Calculated properties

Task: estimate the DFT-HSE06 result for Li_Ga-V_O in beta-Ga2O3 (charge +2, spin 1, on the Ga site with 4 O at a mean 1.84 Å and the O site with 3 Ga at a mean 1.91 Å, about Cs symmetry, nucleus: Ga with 4 O at 1.83 to 1.87 Å, 3.31 Å from the atom with the most spin, mean of 2 alike).
Answer: ⁶⁹Ga nuclear quadrupole coupling eQV_zz/h 18.0 MHz, η 0.72, atomic spin population (Voronoi partitioning) -0.002 electrons, Ns↑ − Ns↓ in the atom's PAW sphere -0.001 electrons, p-orbital spin population in the atom's PAW sphere -0.002 electrons and d-orbital spin population in the atom's PAW sphere 0.001 electrons

Task: estimate the r2SCAN on HSE06 geometries result for Fe_Ga-P_N in wurtzite GaN (charge -1, spin 2, about Cs symmetry, nucleus: Ga with 4 N at 1.95 Å, 4.74 Å from the atom with the most spin).
Answer: ⁶⁹Ga nuclear quadrupole coupling eQV_zz/h 1.08 MHz and atomic spin population (Voronoi partitioning) 0.008 electrons